First-principles data

Formula  Symmetry  System  Functional  Remark  Isotropic ¹⁹³Ir hyperfine coupling a [MHz]
alpha-quartz SiO2  P3221  interstitial Ir, charge +1, spin 1, about C2 symmetry, nucleus: Ir with 2 O at 2.08 Å, part of the defect and with the most spin  HSE  transition-metal guests' couplings missed their lab check; much of the isotropic part may be the PAW potential's error; the PAW potential made test molecules' isotropic parts too large; the orbital term is left out, and may be large; the isotropic part lacks core polarization; in a test radical the isotropic part was over 25% off the all-electron value  431